First-principles data

At the r²SCAN level, the (100) surface of LuZrSb (I4/mmm) (4.3 Å film) (remark: doubtful: it includes the strain energy of another functional's geometry) shows a surface energy of 1.42 J/m².

At the r²SCAN level, the (001) surface of MoRuNi (C2/m) (12.0 Å film) shows a surface energy of 3.08 J/m².

At the LDA level, a tetragonal CoPt3Ni2(110) slab (P4/mmm, #123) (3.8-Å-thick slab) (remark: doubtful: it includes the strain energy of another functional's geometry) shows a surface energy of 2.90 J/m².

At the PET-OMat-S (machine-learned potential) level, the (110) surface of D03 Fe3Co (Fm-3m) (4.0 Å film) shows a surface energy of 2.42 J/m².

According to GGA-PBE, a monoclinic NiCu6(100) slab (C2/m, #12) (8.4-Å-thick slab) has a surface energy of 1.49 J/m².

According to PET-OMAD-S (machine-learned potential), the (001) facet of cubic cadmium monoxide (CdO) (Fm-3m, #225) (18.8-Å-thick slab) has a surface energy of 0.63 J/m². Experiment gives CdO (Fm-3m) a mean surface energy of 0.5 J/m² (rough surface enthalpy from heat of dissolution of powder, heat of solution calorimetry).

At the GGA-PBEsol level, the (11-20) facet of trigonal lanthanum yttriate (LaYO3) (P3m1, #156) (7.6-Å-thick slab) (remark: doubtful: it includes the strain energy of another functional's geometry) shows a surface energy of 1.11 J/m².

According to GGA-PBE, the (010) surface of FeAsS (P21/c) (5.6 Å film) (remark: doubtful: it includes the strain energy of another functional's geometry) has a surface energy of 1.13 J/m².

At the GGA-PBE level, an orthorhombic Fe2PtNi(110) slab (Pmmm, #47) (8.5-Å-thick slab) (remark: doubtful: it includes the strain energy of another functional's geometry) shows a surface energy of 2.08 J/m².

At the rigid-ion Morse (force field) level, a monoclinic CaSc2ZrO6(010) slab (P2_1/c, #14) (7.7-Å-thick slab) shows a surface energy of 1.31 J/m².

According to PET-OMat-S (machine-learned potential), the (10-10) surface of Sc2AlN3 (P-3m1) (8.0 Å film) has a surface energy of 2.76 J/m².

According to AM05, the (11-20) surface of NiPt (P-6m2) (5.4 Å film) (remark: doubtful: it includes the strain energy of another functional's geometry) has a surface energy of 2.61 J/m².

According to r²SCAN, the (010) surface of Ga2Al2P3As (Cm) (9.8 Å film) has a surface energy of 0.93 J/m².

According to LAK, the (110) facet of tetragonal lithium nitride hydride (Li4NH) (I4_1/a, #88) (8.5-Å-thick slab) (remark: doubtful: it includes the strain energy of another functional's geometry) has a surface energy of 0.84 J/m².

According to GGA-PBEsol, a L12 Fe3Ni(111) slab (4.1-Å-thick slab) (remark: doubtful: it includes the strain energy of another functional's geometry) has a surface energy of 2.49 J/m².

At the GGA-PBE level, an orthorhombic HfZrNbN3(010) slab (Imm2, #44) (6.8-Å-thick slab) shows a surface energy of 1.39 J/m².